DFT results

When a molecule of C$_2$H$_3$N$_3$ in an aqueous environment (singlet, protonated at ring N; ligand, in any protonation state: 1,2,3-triazole) is calculated with B3LYP-D4/C-PCM with no outer waters, the N-H bond length of the most positive H is 1.021 Å and the zero-point energy is 155.2 kJ/mol.

When interstitial H in AuAl2 (space group Fm-3m) (most stable site, H taken from H2 gas) is calculated with RPBE on rescaled r2SCAN geometries (remark: not checked against measurements), the solution energy (without zero-point energy) is 1.18 eV and the solution energy (with zero-point energy from r2SCAN) is 1.23 eV.

When the reactant complex of the gas-phase protolysis TiF4 + CH3CH(CH3)OH → Ti(CH3CH(CH3)O)F3 + HF (singlet) is calculated with r2SCAN-D4//ωB97X-D3(BJ) (remark: not checked against measurements), the enthalpy at 298 K relative to the separated reactants is -65.2 kJ/mol.

When an O atom (neighbours Ga at 1.84 Å (which has 4 O), Zn at 1.90 Å (4 O), In at 2.09 Å (5 O); 3.32 Å from the defect) at an O vacancy holding one H (charge -1; as H on metal; the missing O was bonded to 1 In, 1 Ga and 1 Zn; nearest metals Zn at 1.5 Å, Ga at 1.9 Å, In at 2.2 Å, Zn at 2.7 Å and In at 3.1 Å) in amorphous InGaZnO$_4$ with a low mass density of 5.24 g cm⁻³ is calculated with LAK on r2SCAN geometries (remark: such values missed their lab check; a learned potential made the glass; metals trap two of the electrons, and in HSE06 such forms are almost never as stable as charge +1), the quadrupole coupling C_Q of ¹⁷O is 4.41 MHz and the field-gradient asymmetry η is 0.16.

We ran B2GP-PLYP-D3(BJ)//ωB97X-D3(BJ) on the gas-phase ion-pair formation e⁻ + Ta(NtBu)(NEtMe)3 → Ta(NtBu)(NEtMe)2⁻ + NEtMe⁺ (rearranged) + e⁻ (remark: not checked against measurements) and found that its thermochemical threshold energy at 0 K is 8.78 eV.

We ran ωB97M-V//ωB97X-D3(BJ) on the gas-phase dissociative ionization e⁻ + n-C4F9 → 1-C4F8⁺ + F + 2 e⁻ (parent molecule: nonafluorobutyl radical) (remark: not checked against measurements) and found that its thermochemical threshold energy at 0 K is 12.66 eV.

When the initial uptake of (ethylcyclopentadienyl)(pyrrolyl)ruthenium after the inhibitor acetic acid (100 Pa; a full layer wherever it stays) on bare Ru(0001) versus amorphous SiO2 with 4.1 OH per nm² (precursor at 10 Pa) is calculated with transition-state theory on optB88-vdW//r2SCAN+rVV10 (no better than guessing on published processes) (remark: r2SCAN+rVV10 missed its lab check on sticking probabilities; first steps on ideal surfaces, not a film's selectivity; one patch of a glass that a learned potential made; the slab has a lower form; this approach missed its lab check on selectivity; uptake on Ru(0001) is rough; uptake on SiO2 is rough), the log10 of the uptake rate on Ru(0001) over that on SiO2 (150 °C) is -44.3.

We ran binary-encounter-Bethe (BEB) theory on Hartree-Fock orbitals with an ωB97M-V threshold on gaseous Mo(acac)2 (name: bis(acetylacetonato)molybdenum) (remark: not checked against measurements; Hartree-Fock's electronic state may differ from DFT's) and found that its peak total electron-impact ionization cross section is 32.8 Å² and its electron energy at the peak of the ionization cross section is 82 eV.